- bixbyite In2O3, gold interstitial migration, path: the lowest for long-range travel, charge +3: DFT-PBEsol (remark: not checked against measurements) diffusion barrier 1.37 eV, migration volume (positive if pressure raises the barrier) 0.2 Å^3, lowest slope of migration energy vs. tensile biaxial strain in the (001) plane among hop orientations -66 meV/%, maximum ∂E_m/∂ε_biax over orientations, (001) plane, tensile strain positive 51 meV/%, minimum strain derivative of the migration barrier over orientations, uniaxial stress along [110] (tensile strain positive) -42 meV/%, largest (most positive) strain coefficient of the migration energy among orientations, under uniaxial tension along [110] 76 meV/%
- a-Si3N4 with an areal density of 4.3 per nm² for NH2 and 4.3 per nm² for NH, reaction N-H* + Hf(NMe2)4 → N-Hf(NMe2)3* + HNMe2 (Hf(NMe2)4 = tetrakis(dimethylamido)hafnium) at a full inhibitor layer of dichlorodimethylsilane (bound by SiMe2Cl2 + H* → SiC2H6Cl* + HCl; 2.6 per nm²), less one molecule per cell,, 1.16 nm² slab cell, gas phase at 10 Pa: transition-state theory on rev-vdW-DF2//r²SCAN+rVV10 (remark: not checked against measurements; its edge-sharing tetrahedra may be unusually reactive; one patch of a glass that a learned potential made; the slab has a lower form; with estimated vibrations) log10(r_net / s⁻¹) per site at 150 °C, competing reactions neglected -10.0, log10(r_net / s⁻¹) per site at 250 °C, competing reactions neglected -9.3, log10(r_net / s⁻¹) per site at 350 °C, competing reactions neglected -8.8
- C on O's site near the interface of amorphous SiO2 on amorphous InGaZnO4 (model 2), 2.0 Å into the amorphous InGaZnO4 from interface 1: HISS (remark: one site in one model; the glass itself may hold the carrier; includes a wider rearrangement of the stack; an unsure charge correction; the same calculation in HSE06 missed its lab check) Fermi level above the amorphous InGaZnO4 VBM at which charge states +4 and +1 have equal formation energy 3.33 eV
- aqueous oxidation of the Si-Si bond of Si(OSiH3)2(SiH3)-SiH3 (a cluster model of silicon under its native oxide) by HO2⁻, 1 M etchant, +3 explicit H2O, multi-step oxidation: LC-ωPBE-D3(BJ)/SMD//B3LYP-D4 (remark: this method missed its lab check; rough, as its top isn't a saddle) effective activation Gibbs energy at 25 °C (maximum rise above the lowest preceding minimum, reactants included) 35.1 kJ/mol, log₁₀(k_TST/s⁻¹) per bond (25 °C, [etchant] = 1 M) 6.6
- Al2SiO5/GaN(0001) interface with a nearby oxygen vacancy, 5.0 Å into the amorphous Al2SiO5 from interface 1, the Ga face, (0001), of GaN against Al2SiO5, total charge +1, reaction: H in the O vacancy → the vacancy + H on a nearby anion: HSE06 + transition-state theory with a kT/h prefactor (remark: one path at one site in one model; not checked against measurements) log10 of the zero-point-energy-corrected forward reaction frequency in Hz (s⁻¹) at 125 °C -18.0, log10 of the zero-point-energy-corrected forward reaction frequency in Hz (s⁻¹) at 400 °C -5.2
- an isolated pair of neutral Lu and Ir atoms, lowest electronic state found: scalar-relativistic r²SCAN gap from the lowest to the next electron configuration found with the atoms 1 Å apart 0.16 eV, gap from the lowest to the next electron configuration found with the atoms 1.1 Å apart 0.28 eV, gap from the lowest to the next electron configuration found with the atoms 1.2 Å apart 0.47 eV, gap from the lowest to the next electron configuration found with the atoms 1.3 Å apart 0.47 eV, gap from the lowest to the next electron configuration found with the atoms 1.4 Å apart 0.52 eV, gap from the lowest to the next electron configuration found with the atoms 1.5 Å apart 0.64 eV
- Si3Ge (P-4m2) with Sb on 6.25% of the Ge sites (7.5×10²⁰ cm⁻³), ordered alloy, periodic array of neutral dopants, at the undoped r2SCAN lattice: DFT-r2SCAN (remark: the same calculation in HSE06 missed its lab check) relative change in optical effective mass due to spin-orbit coupling for the undoped host with rigid bands at the same electron density 0.0 %
- Si(111) whose top-layer Si atoms each carry one H, etch step (*Si)2SiF2 + F(g) → (*Si)SiF3 + *Si• (F• breaking the Si-Si back bond; once the site has reacted with 1 HF), 1.15 nm² supercell: HSE06-D3(BJ)//r²SCAN+rVV10 with a CCSD(T) cluster correction (remark: not checked against measurements; the path was followed in a higher electronic state) E(product) − E(separated reactants) -4.01 eV
- gaseous SnMe2(tBu), name: (tert-butyl)dimethyltin: ωB97X-D3(BJ) ZPE correction 5.255 eV
- bare TiN(100), reaction Ru(EtCp)(dmpd) → Ru(dmpd)* + EtCp* (Ru(EtCp)(dmpd) = (2,4-dimethylpentadienyl)(ethylcyclopentadienyl)ruthenium) at a full inhibitor layer of butanethiol (bound by BuSH → C4H9S* + ½ H2; 5.6 per nm²), less one molecule per cell,, 1.78 nm² cell, gas at 10 Pa: transition-state theory on rev-vdW-DF2//r²SCAN+rVV10 (remark: not checked against measurements; from a constrained structure, not a true saddle; its electronic state is in doubt; the reference layer relaxed to a lower form; with estimated vibrations) log10 of the first-order rate constant for reaction of the adsorbed species, in s⁻¹, at 250 °C -49.6
- orthorhombic Pca2₁ HfO2, (101)-oriented film, -2% biaxial strain: DFT (LDA) (remark: not checked against measurements) a-axis lattice parameter 5.182 Å, unit-cell parameter b 4.878 Å, unit-cell parameter c 4.989 Å
- cubic Y2O3 [No. 206], Li_Y center, site 8a, first shell 6 × O at 2.28 Å on average, in the dopant's best-case growth limit, with Li at -2.47 eV and Y at -8.04 eV versus their elemental reference phases: r²SCAN with HSE06 band edges (remark: not checked against measurements) defect formation energy of the +2 charge state for E_F at the valence band edge 2.08 eV, defect formation energy of the +1 charge state for E_F at the valence band edge 3.00 eV, defect formation energy of the -2 charge state for E_F at the valence band edge 6.60 eV, formation energy with the Fermi level at midgap 0.95 eV
- substitutional Cl on the O site in amorphous Ga-Zn-O (Ga:Zn = 2:1), O site originally coordinated by two Ga at 1.84 and 1.88 Å and one Zn at 1.96 Å: HISS (remark: a learned potential made the glass; not checked against measurements; one site in one model) O-vacancy filling reaction energy vs. ½Cl2 (q_empty = 0, q_filled = +1, E_F at CBM, favorable below zero) -1.26 eV, O-vacancy filling reaction energy vs. ½Cl2 (q_empty = +2, q_filled = +1, E_F at CBM, favorable below zero) -3.20 eV
- interstitial B at the (113) twin boundary in C54 TiSi2, 1.4 solute atoms per nm², with a the shortest axis and c the longest: DFT-r2SCAN (remark: not checked against measurements) energy of segregation from the same kind of site in bulk TiSi2 to the most stable site (negative if bound) -0.74 eV
- F/Mo5Si3(110) adlayer system with atomic F on the Si termination, supercell area of 1.01 nm²: RPBE//rev-vdW-DF2 (remark: not checked against measurements; the surface itself rearranges; at best metastable in rev-vdW-DF2) mean formation energy per adsorbate at 15.9 per nm², against F2(g) -3.19 eV
- amorphous oxide with a metal composition of In:Ga:Zn = 1:1:4, In atom (with a share of the trapped electrons; neighbours O at 2.17, 2.19, 2.20 and 2.42 Å; nearest metal Ga at 3.16 Å; 1.92 Å from the defect) at an O vacancy (charge 0; the missing O was bonded to 1 In, 1 Ga and 1 Zn; nearest metals In at 1.9 Å, Zn at 2.0 Å, Ga at 2.0 Å, Zn at 3.2 Å and Zn at 3.3 Å): LAK on r²SCAN geometries (remark: such values missed their lab check, which had only other elements; a learned potential made the glass; it may ionize in a larger cell; the sign means little, as η is near 1) ¹¹⁵In nuclear quadrupole coupling constant (C_Q) -152 MHz, asymmetry parameter of the nuclear quadrupole interaction 0.85
- gaseous ZnMe(hfac), name: (hexafluoroacetylacetonato)(methyl)zinc: ωB97M-V without VV10//ωB97X-D3(BJ) total dipole moment 0.28 D
- clean Mo(110), inhibitor layer of 2,2,6,6-tetramethyl-3,5-heptanedione (enol) (bound by Hthd → C11H19O2* + ½ H2), A = 1.54 nm², θ = 0.7 molecules nm⁻²: r²SCAN+rVV10 average length of the C–Mo bonds anchoring the molecules to the surface 2.31 Å, average length of the O–Mo bonds anchoring the molecules to the surface 2.23 Å, mean net Bader charge of the largest adsorbed fragment per molecule -1.83 e, change in surface dipole moment per simulation cell from the uninhibited surface (positive when its positive end faces outward) 0.85 e Å
- rock-salt MgO, Cu_Mg center, charge state -1, free-carrier scattering neglected: HSE06 (partly with r²SCAN force constants) + T-matrix and Boltzmann transport (remark: the same calculation in r2SCAN missed its lab check on dopants that give free carriers; the defect's scattering is probably a little low) defect density threshold for 10% suppression of κ_ph at T = 300 K 4.1e+19 cm⁻³, defect density threshold for 50% suppression of κ_ph at T = 300 K 6.4e+20 cm⁻³
- bare amorphous InGaZnO4, O atom (bonded to Mo, and to Ga of the surface) of intact adsorbed MoO2Cl2, coverage 0.86 per nm²: r²SCAN on r²SCAN+rVV10 geometries (remark: one small patch, and a learned potential made the glass; partly dissociated, with a bond stretched by over 18%; at best metastable, as a reacted form is lower; less sure, as electrons probably drifted into a level that the hole pulls down) Bader charge on core-ionised O, counting the hole's positive charge -0.59 e, Bader electrons gained by the adsorbate upon core-hole creation (overestimates the charge transfer) 0.35
- Ge–Nb pair (neutral atoms, isolated), lowest-lying state found, central collision (b = 0), energy in the centre-of-mass frame: scalar-relativistic PBE0 (remark: not checked against measurements) r_min at 1000 eV 0.615 Å, r_min at 3000 eV 0.4383 Å
- Al(CH3) overlayer on NiAl(110) with both Al and Ni exposed, supercell area of 0.94 nm²: optB88-vdW//rev-vdW-DF2 (remark: not checked against measurements) E_f per adsorbate at 1.1 nm⁻² (average, referenced to Al(s), CH4(g) and H2(g)) -0.39 eV, E_f per adsorbate at 2.1 nm⁻² (average, referenced to Al(s), CH4(g) and H2(g)) -0.43 eV, E_f per adsorbate at 3.2 nm⁻² (average, referenced to Al(s), CH4(g) and H2(g)) -0.45 eV, E_f per adsorbate at 4.3 nm⁻² (average, referenced to Al(s), CH4(g) and H2(g)) -0.48 eV, E_f per adsorbate at 5.3 nm⁻² (average, referenced to Al(s), CH4(g) and H2(g)) -0.48 eV, E_f per adsorbate at 6.4 nm⁻² (average, referenced to Al(s), CH4(g) and H2(g)) -0.47 eV
- HfCd [P4/nmm], r2SCAN structure: r²SCAN + Boltzmann transport with a constant mean free path (remark: this method missed its lab check) apparent Hall density at T = 295 K based on the magnitude of the average R_H 1.89 ×10²² cm⁻³, Hall mobility at 295 K divided by the mean free path in nm 2.15 cm²/(V s)
- clean W(110), MoO2Cl2 adsorbed on a full inhibitor layer of trimethoxy(propyl)silane (bound by Si(nPr)(OMe)3 → SiC5H13O2* + CH2O* + ½ H2; 2.0 per nm²), surface cell area 1.48 nm²: r²SCAN+rVV10 (remark: the adsorbed precursor is ionized, so this holds only at about one per cell; the reference layer relaxed to a lower form) minimum Mo(molecule)–H(inhibitor) distance 3.06 Å, z(Mo, precursor) − z(top heavy atom, undisturbed layer) -0.9 Å, Bader net charge of the adsorbate -0.70 e